Task: estimate the rVV10 result for MgGa2Te4 (R-3m, rhombohedral).
Answer: V/N 32 Å³/atom